Simulation summary

Calculations on one P atom on free-standing single-layer 1H-MoS2 with an opposite-face S divacancy of minimal separation (at its landing site) with HSE06-D3(BJ) on r2SCAN+rVV10 geometries yield a net magnetic moment of 1 μ_B and a calculated band gap at Γ for a periodic sheet of 79 atoms of 1.24 eV.

Calculations on a Ga atom (bonded to 4 O; 3.07 Å from the defect) at interstitial H (charge -1; as H on metal; nearest metals Zn at 1.7 Å, Zn at 1.8 Å, Zn at 2.9 Å, Zn at 3.0 Å and Ga at 3.1 Å) in amorphous ternary oxide containing gallium and zinc in a mole ratio of 1 to 5 with LAK on r2SCAN geometries (remark: such values missed their lab check; a learned potential made the glass; usually not the lowest form at this charge) yield a ⁷¹Ga quadrupole coupling constant (C_Q) of -12.4 MHz.

Calculations on the reaction CpH* → (Cp)* + H* on Ni-terminated δ-Ni2Si(100) (axes b < a < c) precovered with 15.3 Si per nm² (in-plane cell area 1.05 nm²) with r2SCAN+rVV10//rev-vdW-DF2 (remark: not checked against measurements; the surface itself rearranges) yield a ΔE_rxn (species adsorbed separately) of 0.42 eV.

With r2SCAN+rVV10//rev-vdW-DF2, we obtain for the reaction Ir(cod)(Cp)* → Ir(cod)* + (Cp)* on Ir(111) precovered with 7.4 O per nm² (1.61 nm² cell, cod: 1,5-cyclooctadiene) (remark: the same calculation in rev-vdW-DF2 missed its lab check on clean surfaces' barriers; DFT didn't follow the whole path; the clean surface's value is doubtful; it binds differently on the clean surface) a transition-state destabilization relative to the clean surface, both energies referenced to the gas (positive = less stable) of 0.51 eV.

Calculations on Ni on Al's site in α-Al2O3 (R-3c) (net spin 1 μB at charge 0 and 2 μB at charge -1) with HSE06 hybrid DFT yield a transition level ε(0/-) measured from the VBM of 2.18 eV and a transition level ε(0/-) measured down from the CBM of 5.93 eV.

Calculations on substitutional Li on the Ga site in wurtzite GaN (neutral defect with 2 unpaired electrons, directionally averaged) with PBEsol (partly with r2SCAN force constants) + T-matrix and Boltzmann transport (remark: the same calculation in r2SCAN missed its lab check; leaves out scattering by the defect's spin or reorientation; the change in the bonds probably reaches beyond the atoms calculated; from a small supercell, whose images affect the defect strongly; sensitive to a small gap between the defect's levels) yield a lattice thermal conductivity (LTC) with 1 × 10^17 defects/cm^3 at T = 300 K of 224 W m⁻¹ K⁻¹, a lattice thermal conductivity at 300 K for a defect concentration of 1 × 10¹⁸ cm⁻³ of 218 W m⁻¹ K⁻¹, a kL (300 K, defect conc. 1e19 cm⁻³) of 182 W m⁻¹ K⁻¹ and a κL at 300 K with 1 × 10²⁰ defects/cm³ of 92.1 W m⁻¹ K⁻¹.

With binary-encounter-Bethe (BEB) theory on G0W0 levels//ωB97X-D3(BJ), we obtain for gaseous AsH(OH) (name: hydrido(hydroxo)arsenic) (remark: not checked against measurements) a total electron ionization cross section at 10 eV of 0.186 Å², a total electron ionization cross section at 12 eV of 0.540 Å², a total electron ionization cross section at 15 eV of 1.35 Å², a total electron ionization cross section at 20 eV of 2.75 Å², a total electron ionization cross section at 30 eV of 4.69 Å² and a total electron ionization cross section at 50 eV of 6.15 Å².

With LAK with a full core hole on r2SCAN geometries, we obtain for an O atom (neighbours Ga at 1.84 Å (which has 4 O), Ga at 1.90 Å (5 O), Ga at 2.00 Å (5 O)) in amorphous In-Ga oxide (In:Ga = 1:5) (defect-free, quenched sample 2, 1 eV broadening, energy scale calibrated to ZnO's measured peak) (remark: not checked against measurements; a learned potential made the glass) a cross section at the 1st of 2 maxima in the O K-edge NEXAFS spectrum of 1.33 Mb and a σ_abs at O K-edge peak 2 of 2 of 0.80 Mb.

With ωB97M-V//ωB97X-D3(BJ), we obtain for gas-phase H2S oxidative addition at the iridium center of [Ir(acac)(CO)2] affording [IrH(acac)(SH)(CO)2] (acac: acetylacetonate) (remark: this method missed its lab check on activation energies) an activation enthalpy at 298 K relative to the separated reactants on the singlet surface of 82.9 kJ/mol.

Calculations on gaseous Hf(OMe)4(PMe3)⁺ (doublet, cation of: tetramethoxo(trimethylphosphine)hafnium) with ωB97X-D3(BJ) yield a largest angle subtended at Hf by O and P of 178 deg.

Calculations on (100) cleavage with Sc replacing Ti atoms at the fracture plane in TiN (Fm-3m) (2.79 Sc/nm² (1 per 4 in-plane primitive cells), charge-neutral cell, cleaved between planes 2.12 Å apart, Ti and N in the outermost layer of both faces) with r2SCAN meta-GGA yield a decohesion stress at 0.25 Å opening without atomic relaxation of 27.7 GPa, a decohesion stress at 0.39 Å opening without atomic relaxation of 30.1 GPa, a decohesion stress at 0.45 Å opening without atomic relaxation of 29.9 GPa, a decohesion stress at 0.65 Å opening without atomic relaxation of 25.8 GPa, a decohesion stress at 0.9 Å opening without atomic relaxation of 18.7 GPa and a decohesion stress at 1.4 Å opening without atomic relaxation of 7.85 GPa.

Calculations on Al substituting for Cu at the Σ5 (310)[001] symmetric tilt grain boundary in θ-CuAl2 (1.1 solute atoms per nm²) with GGA-PBEsol (remark: not checked against measurements; may include another fault beside the boundary; the solute's site lies off the boundary plane) yield a segregation energy at the most favourable site relative to the corresponding bulk CuAl2 site, negative if bound of -0.01 eV.